{"compound": "TiPtO4", "space_group": "C2/m", "method": "SCAN+rVV10", "remark": "doubtful", "electron effective mass [m_e]": 2.27}
{"compound": "TlPbI3", "space_group": "Cmcm", "system": "+3.6% biaxial strain parallel to (001)", "method": "DFT-r2SCAN", "electron effective mass [m_e]": 0.42}
{"compound": "C4H10NO5Re", "space_group": "Pca21", "system": "at 1.5 GPa", "method": "rVV10", "remark": "doubtful", "electron effective mass [m_e]": 8.37}
{"compound": "CI4", "space_group": "I-42m", "method": "r²SCAN+D3(BJ)", "electron effective mass [m_e]": 0.74}
{"compound": "AsOF", "space_group": "P21", "method": "HISS", "electron effective mass [m_e]": 1.07}
{"compound": "Cs2InBiBr6", "space_group": "Fm-3m", "method": "DFT-HSE06", "electron effective mass [m_e]": 0.19}
{"compound": "HgB2GeO6", "space_group": "R-3", "system": "-1.5% biaxial strain parallel to (11-20)", "method": "DFT-r2SCAN", "electron effective mass [m_e]": 0.49}
{"compound": "LiCa2AgCl6", "space_group": "R3", "system": "-1% biaxial strain parallel to (0001)", "method": "rSCAN", "electron effective mass [m_e]": 0.52}
{"compound": "InSiS3", "space_group": "P-31m", "method": "DFT (LDA)", "electron effective mass [m_e]": 0.21}
{"compound": "Kr", "space_group": "Im-3m", "method": "rMS-RPBEl", "electron effective mass [m_e]": 0.56, "observed": "Kr (solid, Fm-3m): electron mass = 0.5 m_e (from Wannier series of methyl iodide impurity, impurity absorption spectra)"}
{"compound": "GaAlN2", "space_group": "Cm", "method": "DFT (LDA)", "electron effective mass [m_e]": 0.25}
{"compound": "Li4HF3", "space_group": "Pm-3m", "system": "uniaxially strained by +1.5% along [111]", "method": "DFT (LDA)", "remark": "doubtful", "electron effective mass [m_e]": 1.30}
{"compound": "Al2SSe2", "space_group": "I41md", "method": "AM05", "electron effective mass [m_e]": 0.35}
{"compound": "LiLu2NbO6", "space_group": "P21/c", "method": "DFT-PBEsol", "electron effective mass [m_e]": 1.22}
{"compound": "Sc4GaN5", "space_group": "I-4m2", "method": "OFR2", "remark": "doubtful", "electron effective mass [m_e]": 0.92}
{"compound": "SnZn4Se5", "space_group": "I-4m2", "method": "DFT-r2SCAN", "remark": "doubtful", "electron effective mass [m_e]": 0.51}
{"compound": "C20H14MnO10", "space_group": "P-1", "method": "r²SCAN+rVV10", "remark": "doubtful", "electron effective mass [m_e]": 2.78}
{"compound": "Mg3P2O8", "space_group": "Cmce", "method": "DFT-PBEsol", "electron effective mass [m_e]": 0.43}
{"compound": "CaAl2S4", "space_group": "I422", "system": "uniaxial [100] strain of +1.6%, laterally clamped", "method": "TASK", "electron effective mass [m_e]": 0.57}
{"compound": "NaCuZrSe3", "space_group": "Cmcm", "method": "DFT-r2SCAN", "remark": "doubtful", "electron effective mass [m_e]": 0.48}
{"compound": "MgSc2SiO6", "space_group": "P-6m2", "method": "DFT-PBEsol", "electron effective mass [m_e]": 0.62}
{"compound": "orthorhombic benzene (C6H6)", "system": "+1.5% biaxial strain parallel to (010)", "method": "rVV10", "remark": "doubtful", "electron effective mass [m_e]": 1.70}
{"compound": "Cu2MnCl4", "space_group": "I-4", "method": "DFT-PBEsol", "electron effective mass [m_e]": 2.28}
{"compound": "ScGaB2O6", "space_group": "R-3", "method": "AM05", "electron effective mass [m_e]": 1.66}